Simulation summary

Task: estimate the HISS result for the O-site N dopant in low-density a-InGaZnO4 (4.75 g/cc) (on O site, pre-defect bond distances to Ga/Zn/Zn = 1.80/1.91/2.10 Å) (remark: a learned potential made the glass; not checked against measurements, and a related check on crystals missed; a single hole may be bound too weakly; one site in one model).
Answer: effective U parameter (correlation energy) 1.21 eV